Computed values

a-InGaZnO4 cooled at a rate of 3 × 10¹² K/s, O atom (of a hydroxyl; neighbours Zn at 1.95 Å (which has 4 O), In at 2.17 Å (4 O); H at 0.984 Å; 0.98 Å from the defect) at interstitial H (charge -1; as a hydroxyl; nearest metals Ga at 2.5 Å, Zn at 2.5 Å, In at 2.6 Å, In at 2.6 Å and Zn at 3.3 Å) by r²SCAN ΔSCF (remark: a learned potential made the glass; it may ionize in a larger cell; metals trap two of the electrons, and in HSE06 such forms are almost never as stable as charge +1; without the cell's charged background, about 0.2 eV higher per unit of positive charge) → ΔBE(O 1s) relative to the O mean in the defect-free film 0.02 eV